Calculated properties

crystal & symmetry & system & method & relaxed interlayer distance between layers 1 and 2 from the top [Å] & relaxed interlayer distance between layers 2 and 3 from the top [Å] & relaxed interlayer distance between layers 3 and 4 from the top [Å] \\
\hline
Al3Hf & I4/mmm & unsupported 0.94-nm-thick nanosheet with (112) faces, made, D0_22 structure, 4 atomic layers thick & r2SCAN & 2.328 & 2.362 & 2.328 \\
Ta2Si & I4/mcm & free-standing 1.6 nm thick (110) film, 15 atomic layers, both faces Ta-terminated and cut 0.75 Å above the next Si layer & r2SCAN & 0.204 & 1.025 & 1.294 \\